Simulation summary

According to r²SCAN+rVV10, In<sub>3</sub>Sn(PF<sub>6</sub>)<sub>3</sub>Cl<sub>2</sub> (P1) has a bulk modulus B<sub>0</sub> of 16 GPa.
At the r²SCAN level, ordered Hf<sub>0.5</sub>Ti<sub>0.5</sub>Nb<sub>2</sub>O<sub>4</sub>N<sub>2</sub>(311) surface (P2<sub>1</sub>) shows a surface energy γ of 1.36 J/m².
According to HSE, Si<sub>3</sub>As<sub>4</sub> (C2/m) (temperature: 300) has a HSE06 κ<sub>ph</sub>(300 K) along the crystallographic c axis from the Peierls–Boltzmann equation of 6.68 W/mK.
According to rev-vdW-DF2, TlF (thallous fluoride) (Cmcm) has a net magnetization of 0.00 μB/atom.
According to r²SCAN, LiAl<sub>3</sub>Si<sub>6</sub> (Pmma) (species: O2) has an exothermicity of the O<sub>2</sub> uptake reaction of 11.13 eV per molecule and a first-step gravimetric O<sub>2</sub> capacity of 25.0 %.
At the r²SCAN level, OsTe2 (Pnma) shows a calculated bandgap energy of 0.35 eV.
At the r²SCAN level, SrLa<sub>2</sub>Mn<sub>3</sub>Sn<sub>3</sub> (P4/nmm) shows an E<sub>form</sub> of -0.57 eV/atom.
At the r²SCAN+D4 level, Si6As8Se3 (P31m) shows a calculated bandgap energy of 0.84 eV.
According to Meep, on r²SCAN, ScRhSe (F-43m) has a 365 nm extinction ratio as a wire-grid polarizer of 27.5 dB and a transmission of the wire grid at 365 nm of 66 %.
At the Boltzmann equation in r²SCAN+U level, PbBiMnO<sub>4</sub> (Pc) (remark: without scattering by spins) shows a lattice thermal conductivity anisotropy κ<sub>max</sub>/κ<sub>min</sub> at 300 K (r2SCAN+U, BTE) of 1.82, a κ<sub>lat</sub> along the lowest-conductivity axis (T = 300 K, BTE, r²SCAN+U) of 0.58 W/mK and a r2SCAN+U direction-averaged lattice thermal conductivity κ<sub>L</sub> at 300 K of 0.76 W/mK.
At the r²SCAN, for the best-conducting or the mean polarisation level, Mg7Ga3 (P63mc) shows a first plasmon energy E<sub>p</sub> (best-conducting or mean polarisation) of 12.30 eV.
According to r²SCAN, La4CON2 (R-3m) has a net magnetization of 0.00 μB/atom.